Computed values

1. Mg2Pt3Ge [R-3m], (0001) surface: PBE adsorption energy of H by PBE -0.21 eV, adsorption energy of CH3 by PBE 0.83 eV, adsorption energy of H less that of CH3 by PBE -1.04 eV
2. TmRuSi [P4/nmm], (001) surface: PBE adsorption energy of H by PBE -0.23 eV